r2SCAN on HSE06 geometries gives a Rh atom occupying a Zr lattice site in monoclinic zirconium oxide (charge +1, spin 1, about C1 symmetry, nucleus: O with 1 Rh at 2.03 Å and 3 Zr at 2.19 to 2.32 Å, 2.03 Å from the atom with the most spin) (remark: in a test radical the isotropic part was over 25% off the all-electron value) a ¹⁷O isotropic hyperfine coupling constant of -2.32 MHz and an anisotropic part b of the ¹⁷O hyperfine interaction (A∥ = a_iso + 2b) of 2.81 MHz.
r2SCAN predicts that Sᵢ diffusion in ZrSi₂ (zirconium disilicide) (Cmcm) (kick-out ground state S_Si, highest-energy saddle point along [100], nearest neighbours of S: 4 Si, 3 Zr, Si host atoms displaced from lattice positions) (remark: rough, from a coarse k-mesh) has a V_rel of 20.7 Å3.